Calculations on Ag₂NiY₃ in P4/mmm, #123 with HSE06 yield a theoretical electronic band gap of 0.0 eV. With PET-MAD-S 1.6 (machine-learned potential), we obtain for N₃W₄ in Cmmm, #65 a volume per atom of 11 Å^3/atom.